DFT results

SrHfV2O8 (space group C2/m); r2SCAN; number of electrons in occupied 5d states per Hf atom: 1.6; band center ε_5d − E_VBM of occupied Hf states: -3.10 eV; number of electrons in occupied 3d states per V atom: 2.9; band center ε_3d − E_VBM of occupied V states: -2.93 eV; number of electrons in occupied 2p states per O atom: 4.9; band center ε_2p − E_VBM of occupied O states: -1.91 eV
Ti2V4Au3C3 (space group C2/c); r2SCAN; number of electrons in occupied 3d states per Ti atom: 2.8; band center ε_3d − EF of occupied Ti states: -2.67 eV; number of electrons in occupied 3d states per V atom: 3.9; band center ε_3d − EF of occupied V states: -2.49 eV; number of electrons in occupied 5d states per Au atom: 9.6; band center ε_5d − EF of occupied Au states: -4.95 eV
AlPtPr (space group No. 62); r2SCAN; number of electrons in occupied 5d states per Pr atom: 2.2; band center ε_5d − EF of occupied Pr states: -2.67 eV; number of electrons in occupied 5d states per Pt atom: 9.0; band center ε_5d − EF of occupied Pt states: -3.78 eV; number of electrons in occupied 3p states per Al atom: 2.1; band center ε_3p − EF of occupied Al states: -2.88 eV
NiCu₂SiS₄ (space group No. 42); r2SCAN; number of electrons in occupied 3d states per Cu atom: 9.7; band center ε_3d − EF of occupied Cu states: -2.20 eV; number of electrons in occupied 3d states per Ni atom: 8.5; band center ε_3d − EF of occupied Ni states: -2.88 eV; number of electrons in occupied 3p states per Si atom: 2.2; number of electrons in occupied 3p states per S atom: 4.8